{"compound": "Sn2HfSiO6", "space_group": "R3, no. 146", "system": "biaxially strained by -1% in the (0001) plane", "method": "r2SCAN+rVV10", "strain component in the direction normal to (0001) [%]": 1.095}
{"compound": "BaSiF6", "space_group": "Fm-3m, no. 225", "system": "(001) biaxial strain, ε∥ = +4.5%, ε⊥ = 0", "method": "DFT (r2SCAN)", "remark": "doubtful: two programs disagree under PBEsol", "E(ε) − E(0) [meV per atom]": 26.03}
{"compound": "Cd3HgSe4", "space_group": "R3m, no. 160", "method": "PET-OMat-S (machine-learned potential)", "V/N [Å³ per atom]": 30.1}
{"compound": "SrCu2SiS3Se", "space_group": "P1", "method": "DFT-LDA", "electron effective mass [m0]": 0.43}
{"compound": "In3SbTe2", "space_group": "P-3m1", "method": "rMS-RPBEl", "theoretical VBM–CBM gap [eV]": 0.00}
{"compound": "TaZrC", "space_group": "P31m", "system": "on the lattice of TaNbC", "method": "DFT (PBEsol)", "ρ(300 K) [μΩ-cm]": 64.1}
{"compound": "HgB2C8N8", "space_group": "P-3m1, no. 164", "system": "biaxially strained by +3% in the (0001) plane", "method": "rVV10", "theoretical VBM–CBM gap [eV]": 4.56}
{"compound": "Al2BAs3", "space_group": "I-4m2, no. 119", "method": "rSCAN", "V/N [Å³ per atom]": 19.7}